reaction AlH2(N(CH3)3)* → AlH2* + N(CH3)3* on Al-terminated D023-ZrAl3(110)
functional: harmonic transition-state theory on RPBE//rev-vdW-DF2
log10 of the forward rate constant in s⁻¹ (200 °C): 7.9
log10 of the forward rate constant in s⁻¹ (300 °C): 8.9
log10 of the forward rate constant in s⁻¹ (400 °C): 9.6
log10 of the backward rate constant in s⁻¹ (300 °C, per site at unit coverages): 8.8

the reaction H2O* + Cl* → HCl* + OH* on Al/Cu-terminated θ-CuAl2(101)
functional: harmonic transition-state theory on r2SCAN+rVV10//rev-vdW-DF2
remark: the same calculation in rev-vdW-DF2 missed its lab check on barriers
log10 of the forward rate constant in s⁻¹ (200 °C, per site at unit coverages): 5.7
log10 of the forward rate constant in s⁻¹ (300 °C, per site at unit coverages): 6.9
log10 of the forward rate constant in s⁻¹ (400 °C, per site at unit coverages): 7.8
log10 of the backward rate constant in s⁻¹ (300 °C, per site at unit coverages): 11.9

SiCl₄* → SiCl₃* + Cl* elementary reaction on Si-terminated IrSi ((011) facet, axes b < a < c) with an F precoverage of 5.1 per nm², 1.57 nm² surface supercell
functional: harmonic transition-state theory on RPBE//rev-vdW-DF2
remark: the barrier may be too high, as the path starts above the reactants' lowest state; the surface itself rearranges; the layer rearranges into a higher form than its reference, and a lower one may exist; may be too fast, as any rise to the separated fragments isn't counted; the reactant is unbound in this method, so this means little
log10 of the forward rate constant in s⁻¹ (200 °C): -14.8
log10 of the forward rate constant in s⁻¹ (300 °C): -10.1
log10 of the forward rate constant in s⁻¹ (400 °C): -6.8

the reaction HCOOH* → CHOH* + O* on Rh(111) precovered with 1.9 (MeCp) per nm², 1.57 nm² cell
functional: harmonic transition-state theory on optB88-vdW//rev-vdW-DF2
remark: the same calculation in rev-vdW-DF2 missed its lab check on clean surfaces' barriers
log10 of the forward rate constant in s⁻¹ (200 °C): 2.5
log10 of the forward rate constant in s⁻¹ (300 °C): 4.2
log10 of the forward rate constant in s⁻¹ (400 °C): 5.4
log10 of the backward rate constant in s⁻¹ (300 °C, per site at unit coverages): 5.7
log10 of the reaction probability per collision from the gas (300 °C, if the layer doesn't block it): -6.4

the reaction CNH2* → NH2* + C* on Al/Ru-terminated RuAl(110)
functional: harmonic transition-state theory on rev-vdW-DF2
remark: this method missed its lab check on barriers
log10 of the forward rate constant in s⁻¹ (200 °C): -0.1
log10 of the forward rate constant in s⁻¹ (300 °C): 2.2
log10 of the forward rate constant in s⁻¹ (400 °C): 3.7
log10 of the backward rate constant in s⁻¹ (300 °C, per site at unit coverages): 2.7

the reaction MoO2(acac)2* → MoO2(CH3C(O)CHC(CH2)O)(acac)* + H* on Mo(321) precovered with 1.2 acac per nm², 1.67 nm² cell, acac: acetylacetonate
functional: harmonic transition-state theory on rev-vdW-DF2
remark: this method missed its lab check on clean surfaces' barriers; may be too fast, as any rise to the separated fragments isn't counted
log10 of the forward rate constant in s⁻¹ (200 °C): 3.9
log10 of the forward rate constant in s⁻¹ (300 °C): 5.5
log10 of the forward rate constant in s⁻¹ (400 °C): 6.6
log10 of the reaction probability per collision from the gas (300 °C, if the layer doesn't block it): 0.0

the reaction Ni(iPr-amd)2* → Ni(CH3CH(CH3)NC(CH3)NC(CH3)CH3)(iPr-amd)* + H* on Al/Ni-terminated NiAl(110) precovered with 3.0 C2H5 per nm², 1.64 nm² cell, iPr-amd: N,N'-diisopropylacetamidinate
functional: harmonic transition-state theory on RPBE//rev-vdW-DF2
remark: may be too fast, as any rise to the separated fragments isn't counted; the reactant is unbound in this method, so this means little
log10 of the forward rate constant in s⁻¹ (200 °C): 13.0
log10 of the forward rate constant in s⁻¹ (300 °C): 13.1
log10 of the forward rate constant in s⁻¹ (400 °C): 13.1

reaction Ti(CH3CH(CH3)O)* + H* → Ti* + CH3CH(CH3)OH* on Si/Ti-terminated C54-TiSi2(131) (axes a < b < c)
functional: harmonic transition-state theory on r2SCAN+rVV10//rev-vdW-DF2
remark: the same calculation in rev-vdW-DF2 missed its lab check on barriers; the saddle is only one stage's, and another may be higher; DFT didn't follow the whole path
log10 of the forward rate constant in s⁻¹ (200 °C, per site at unit coverages): -13.4
log10 of the forward rate constant in s⁻¹ (300 °C, per site at unit coverages): -8.7
log10 of the forward rate constant in s⁻¹ (400 °C, per site at unit coverages): -5.4
log10 of the backward rate constant in s⁻¹ (300 °C, per site at unit coverages): 3.5

SiBr₃CH₃* → SiBr₂CH₃* + Br* step on ZrSi₂(021) with Si termination and axes c < a < b
functional: harmonic transition-state theory on RPBE//rev-vdW-DF2
remark: the saddle is mainly another motion than the bond's breaking; the reactant is unbound in this method, so this means little
log10 of the forward rate constant in s⁻¹ (200 °C): 6.7
log10 of the forward rate constant in s⁻¹ (300 °C): 7.7
log10 of the forward rate constant in s⁻¹ (400 °C): 8.3

conversion of adsorbed Ru(acac)2(CO)₂ into adsorbed Ru(CH₃C(O)CHC(CH₂)O)(acac)(CO)₂ plus adsorbed H on Ru(0001) covered beforehand with 7.5 O per nm², 1.59 nm² cell, acac: acetylacetonate
functional: harmonic transition-state theory on rev-vdW-DF2
remark: this method missed its lab check on clean surfaces' barriers; may be too fast, as any rise to the separated fragments isn't counted
log10 of the forward rate constant in s⁻¹ (200 °C): 12.4
log10 of the forward rate constant in s⁻¹ (300 °C): 12.5
log10 of the forward rate constant in s⁻¹ (400 °C): 12.6

reaction Co(acac)2* → Co(CH3C(O)CHC(CH2)O)(acac)* + H* on Si-terminated CoSi2(111) precovered with 6.1 Co per nm², 1.49 nm² cell, acac: acetylacetonate
functional: harmonic transition-state theory on RPBE//rev-vdW-DF2
remark: may be too fast, as any rise to the separated fragments isn't counted
log10 of the forward rate constant in s⁻¹ (200 °C): 4.4
log10 of the forward rate constant in s⁻¹ (300 °C): 5.7
log10 of the forward rate constant in s⁻¹ (400 °C): 6.6
log10 of the reaction probability per collision from the gas (300 °C): -12.1

reaction Hf(MeCp)(NH2)* + H* → Hf(NH2)* + MeCpH* on Hf/N-terminated HfN(100), MeCpH: 1-methylcyclopentadiene
functional: harmonic transition-state theory on r2SCAN+rVV10//rev-vdW-DF2
remark: the same calculation in rev-vdW-DF2 missed its lab check on barriers; only an estimate, as no saddle converged
log10 of the forward rate constant in s⁻¹ (200 °C, per site at unit coverages): -27.4
log10 of the forward rate constant in s⁻¹ (300 °C, per site at unit coverages): -20.3
log10 of the forward rate constant in s⁻¹ (400 °C, per site at unit coverages): -15.2
log10 of the backward rate constant in s⁻¹ (300 °C, per site at unit coverages): -1.7

the reaction Ti(NH2)Cp2* → TiCp2* + NH2* on N/Ti-terminated TiN(100)
functional: harmonic transition-state theory on r2SCAN+rVV10//rev-vdW-DF2
remark: the same calculation in rev-vdW-DF2 missed its lab check on barriers
log10 of the forward rate constant in s⁻¹ (200 °C): -3.8
log10 of the forward rate constant in s⁻¹ (300 °C): -0.8
log10 of the forward rate constant in s⁻¹ (400 °C): 1.3
log10 of the backward rate constant in s⁻¹ (300 °C, per site at unit coverages): 10.6

elementary step SiHCl₃* → SiCl₃* + H* on the Ni/Si-terminated NiSi(111) surface precovered by 1.3 iPr-amd nm⁻², 1.54 nm² cell, iPr-amd: N,N'-diisopropylacetamidinate
functional: harmonic transition-state theory on rev-vdW-DF2
remark: this method missed its lab check on clean surfaces' barriers; the layer rearranges into a higher form than its reference, and a lower one may exist; may be too fast, as any rise to the separated fragments isn't counted
log10 of the forward rate constant in s⁻¹ (200 °C): 6.6
log10 of the forward rate constant in s⁻¹ (300 °C): 7.5
log10 of the forward rate constant in s⁻¹ (400 °C): 8.2
log10 of the reaction probability per collision from the gas (300 °C, if the layer doesn't block it): -4.7

reaction Ta(NH3)(Cp)* → Ta(NH3)* + (Cp)* on N-terminated ε-TaN(10-11)
functional: harmonic transition-state theory on RPBE//rev-vdW-DF2
remark: the barrier may be far too high, as the path may not begin at the reactant's lowest pose; DFT didn't follow the whole path
log10 of the forward rate constant in s⁻¹ (200 °C): 5.1
log10 of the forward rate constant in s⁻¹ (300 °C): 6.9
log10 of the forward rate constant in s⁻¹ (400 °C): 8.2
log10 of the backward rate constant in s⁻¹ (300 °C, per site at unit coverages): 10.9

the reaction Ti(N(CH3)2)2* → Ti(CH3NCH2)(N(CH3)2)* + H* on Si/Ti-terminated Ti5Si3(0001)
functional: harmonic transition-state theory on optB88-vdW//rev-vdW-DF2
remark: the same calculation in rev-vdW-DF2 missed its lab check on barriers; the program warned about an electronic state
log10 of the forward rate constant in s⁻¹ (200 °C): 13.0
log10 of the forward rate constant in s⁻¹ (300 °C): 13.1
log10 of the forward rate constant in s⁻¹ (400 °C): 13.1
log10 of the backward rate constant in s⁻¹ (300 °C, per site at unit coverages): -2.1